Calculated properties

compound; space group; method; remark; magnetization M [μ_B/atom]
PdPt4Si; #140; r2SCAN; -; 0.00
SmFe2B2; #70; r2SCAN; 4f moments left out; 0.00
Ca2Ir; #140; PBE; -; 0.00
InAlS3; #186; HSE06; -; 0.00
Ba3S2F2; #166; r2SCAN+rVV10; -; 0.00
MoB2P4; #160; r2SCAN; -; 0.00
ZrTaSe4; #10; r2SCAN+rVV10; -; 0.00
NbPdSi; #62; r2SCAN; -; 0.00
ZrTaTe4; #12; r2SCAN+rVV10; -; 0.00
PrNiH3; Cmcm; r2SCAN; 4f moments left out; 0.17
Ca2NdMg4Ge4; Imm2; r2SCAN; 4f moments left out; 0.00
GaAsO4; #14; r2SCAN; -; 0.00
In2GaAs3; I-4m2; HSE06+D3; -; 0.00
NaLiSc2O4; R-3m; r2SCAN; -; 0.00
YB6; Pm-3m; PBE; -; 0.00
ThMg2; #227; r2SCAN; -; 0.00